Computed values

According to PBEsol on HSE06 geometries, Hf on In's site with added H (charge +2; 3.6 Å into the bixbyite In2O3 from the interface; nearest its centre are H at 1.5 Å, Hf at 1.5 Å and O at 1.8 Å) in a stack of amorphous Al2O3 on the (001) surface of bixbyite In2O3 (remark: atoms' shifts narrowly missed their lab check; one small model of the interface) has a defect-induced initial-state In 3d core-level shift for one atom 2.6 Å from the defect center of 0.82 eV, a defect-induced initial-state In 3d core-level shift for one atom 2.7 Å from the defect center of 0.86 eV, a defect-induced initial-state In 3d core-level shift for one atom 2.8 Å from the defect center of 0.72 eV, a defect-induced initial-state In 3d core-level shift for one atom 2.9 Å from the defect center of 0.65 eV, a mean initial-state O 1s core-electron binding energy shift (ΔCEBE) induced by the defect on 2 atoms lying 3.3 Å from its centre of 0.60 eV and a defect-induced initial-state In 3d core-level shift for one atom 3.7 Å from the defect center of 0.72 eV.

At the harmonic transition-state theory on optB88-vdW//rev-vdW-DF2 level, CH3CH(CH3)OH* → CH3CH(CH2)OH* + H* on Ru(0001) at a MeCp precoverage of 1.9 nm⁻² (1.59 nm² cell) (remark: the same calculation in rev-vdW-DF2 missed its lab check on clean surfaces' barriers; may be too fast, as any rise to the separated fragments isn't counted) shows a log₁₀ of the forward rate constant kf (s⁻¹) at 200 °C of 4.4, a log₁₀ of the forward rate constant kf (s⁻¹) at 300 °C of 5.8 and a log₁₀ of the forward rate constant kf (s⁻¹) at 400 °C of 6.7.

At the harmonic transition-state theory on r2SCAN+rVV10//rev-vdW-DF2 level, CCC* → C2* + C* on Ni(111) (remark: the same calculation in rev-vdW-DF2 missed its lab check on barriers; the surface itself rearranges; a lower minimum than the products' lies just after the saddle) shows a log10 of the backward rate constant in site⁻¹ s⁻¹ at 300 °C and unit coverages of 1.7.

According to LAK with a full core hole on r2SCAN geometries, an O atom (neighbours Zn at 1.98 Å (which has 4 O), Zn at 2.00 Å (4 O), Zn at 2.16 Å (4 O), In at 2.20 Å (5 O); 1.61 Å from the defect) at an O vacancy (charge +2; the missing O was bonded to 1 In and 3 Zn; nearest metals Zn at 1.8 Å, Zn at 2.0 Å, In at 2.7 Å, Zn at 2.7 Å and In at 3.3 Å) in amorphous In-Zn oxide (In:Zn = 2:1) (remark: such values missed their lab check; a learned potential made the glass) has a chemical shift of the O K absorption edge onset vs. the same atom with the defect absent of 0.42 eV and a ΔE_centroid (O K-edge XAS, relative to the same atom without the defect) of -0.33 eV.

According to PBEsol ΔSCF on HSE06 geometries, an N atom (bonded to 3 Ga at 1.87 to 1.88 Å; 3.6 Å from the defect's centre; 0.8 Å into the GaN from the interface at the N face (000-1) of GaN) at a Si dangling bond (backed by three N) (charge 0; spin moment 1 μB; 1.0 Å into the amorphous Si3N4 from the interface at the N face (000-1) of GaN) in a stack of Si3N4/GaN (polar faces) (remark: atoms' shifts narrowly missed their lab check; one small model of the interface) has a ΔE_init(N 1s) relative to the mean binding energy inside defect-free GaN of -0.83 eV and a total N 1s BE shift minus its initial-state part (ref. mean line inside defect-free GaN) of 0.01 eV.

According to RPBE//r2SCAN+rVV10, the etch step (*Ge)3GeBr + H2O(g) → (*Ge)2GeBr(OH) + *GeH (H2O breaking the Ge-Ge back bond) on Ge(111) whose top-layer Ge atoms each carry one H (1.25 nm² cell) (remark: not checked against measurements) has a binding energy of the reactant on the surface before reaction (negative if bound) of -0.02 eV and a reaction energy from the separated reactants to the product of 1.37 eV.

According to PBE0-D3(BJ)/SMD//B3LYP-D4, the aqueous-phase oxidation of the germanium–silicon bond in GeH(OH)2-SiH3 (a model cluster for SiGe) using H2O2 as the oxidant along with HCl (3 further explicit waters, etchant at 1 mol/L, its parts already together, multistep oxidation) (remark: this method missed its lab check; ωB97M-V's barriers for Ge and SiGe are far above those from measured etch rates) has a Gibbs free energy of activation ΔG‡ at 25 °C for the greatest climb from the reactants or any previously reached minimum of 68.3 kJ/mol and a log10(k_Eyring/s⁻¹) per bond at 25 °C with 1 mol/L pre-associated etchant of 0.8.

At the RPBE on r2SCAN geometries level, Ag replacing Au (Ag_{Au}) in AuAl2 [No. 225] (remark: not checked against measurements) shows a solution energy of Ag relative to bulk Ag and bulk Au of 1.33 eV.